crystal	symmetry	case	functional	remark	result
quartz (SiO2)	P3_221	Zr–vacancy defect pair (Zr(Si)–v(Si))	DFT (r2SCAN)	Zr_Si–v_Si(-4) can rearrange into a lower defect; Zr_Si–v_Si(-4) has rearranged away from the named sites; Zr_Si–v_Si(-4) may not be converged; Zr_Si–v_Si can rearrange into a lower defect; v_Si(-4) may not be converged	complex binding energy (Zr(Si)⁰ + v(Si)⁴⁻ -> (Zr(Si)-v(Si))⁴⁻, positive if bound) 1.57 eV
diamond-cubic Ge	-	In–In defect pair (In(Ge)–In(Ge))	DFT (r2SCAN)	-	complex binding energy (In(Ge)⁻ + In(Ge)⁻ -> (In(Ge)-In(Ge))²⁻, positive if bound) -0.70 eV
monoclinic HfO2	-	S–F defect pair (S(O)–F(i))	DFT (r2SCAN)	S_O–F_i can rearrange into a lower defect; F_i can rearrange into a lower defect	complex binding energy (S(O)²⁺ + F(i)⁻ -> (S(O)-F(i))⁺, positive if bound) 1.91 eV; complex binding energy (S(O)⁰ + F(i)⁻ -> (S(O)-F(i))⁻, positive if bound) 0.47 eV
monoclinic ZrO2	P21/c	Ga on Zr's site next to interstitial F	hybrid DFT (HSE06)	F_i can rearrange into a lower defect	complex binding energy (Ga(Zr)⁻ + F(i)⁻ -> (Ga(Zr)-F(i))²⁻, positive if bound) 0.18 eV
ordered Hf0.5Zr0.5O2	Pc	Si–Ta defect pair (Si(Hf)–Ta(Hf)), ordered alloy structure	hybrid DFT (HSE06)	some electrons of Si_Hf–Ta_Hf(-2) may be the host's own; some electrons of Si_Hf(-2) may be the host's own	complex binding energy (Si(Hf)²⁻ + Ta(Hf)⁰ -> (Si(Hf)-Ta(Hf))²⁻, positive if bound) 0.19 eV
InGaZnO4	P2/m	Sn on Ga's site next to W on In's site, an ordered alloy	hybrid DFT (HSE06)	Sn_Ga–W_In(+2) can rearrange into a lower defect	complex binding energy (Fermi level at the conduction band minimum, positive if bound) -0.28 eV; complex binding energy (neutral pair from neutral constituents, positive if bound) -0.28 eV
α-Al2O3	R-3c	Ge–N defect pair (Ge(Al)–N(O))	hybrid DFT (HSE06)	Ge_Al–N_O(+4) may not be converged; N_O(+4) may not be converged	complex binding energy (Fermi level at the valence band maximum, positive if bound) -1.29 eV
3C-SiC	-	O–P defect pair (O(C)–P(Si))	DFT (r2SCAN)	-	complex binding energy (O(C)²⁺ + P(Si)⁺ -> (O(C)-P(Si))³⁺, positive if bound) -1.55 eV; complex binding energy (O(C)⁺ + P(Si)⁺ -> (O(C)-P(Si))²⁺, positive if bound) -0.07 eV; complex binding energy (O(C)⁰ + P(Si)⁺ -> (O(C)-P(Si))⁺, positive if bound) 0.98 eV